DFT results

formula & symmetry & case & theory & remark & result \\
\hline
CsC₂O₂ & C2/m & -2.4% [010] uniaxial strain & r²SCAN & - & E(ε) − E(0) 0.965 meV/atom; uniaxial stress σ (positive in tension) -0.679 GPa \\
HfTiBS & P6₃mc & - & GGA-PBEsol & - & E_f -1.21 eV per atom \\
ZrNbAlC & P-6m2 & - & r²SCAN & - & resistivity ρ at 300 K 39.8 μΩ·cm \\
hexagonal InFeO₃ & - & at a pressure of 12 GPa & r²SCAN & not the ground state; without LO-TO splitting & highest Γ-point phonon frequency 705 cm⁻¹ \\
LaSc3S4 & Pm-3m & +0.75% biaxial strain in the (001) plane & GGA-PBEsol & without LO-TO splitting & highest Γ-point phonon frequency 389 cm⁻¹ \\
BaHfBi2 & R-3m & -1% biaxial strain in the (0001) plane & r2SCAN+SOC & - & density of electronic states g(E) within roughly 0.2 eV on either side of the Fermi level 0.227 states/eV per atom; avg. Fermi velocity vF 5.690 10⁵ m/s; E(ε) − E(0) 1.601 meV/atom; mean biaxial stress (tension positive) -0.738 GPa \\
Ti₅MoCo₄ & P4/mmm & (110) biaxial strain, ε = +1.5% & r2SCAN+rVV10 & - & density of electronic states g(E) within roughly 0.2 eV on either side of the Fermi level 1.009 states/eV per atom; E(ε) − E(0) 4.758 meV/atom; mean biaxial stress (tension positive) 3.766 GPa \\
Al₈P₄As₃Sb & P3m1 & - & HISS+SOC & - & calculated minimum direct band gap 1.341 eV; direction-averaged hole mass mh (harmonic mean) 0.268 m₀ \\